First-principles data

(111) SrTiO3/BaZrO3 perovskite SL, period of 2 + 2 cation planes, relaxed to zero stress
functional: r2SCAN+rVV10
remark: not checked against measurements
energy relative to 0.5 perovskite SrTiO3 + 0.5 perovskite BaZrO3: 166.4 meV per formula unit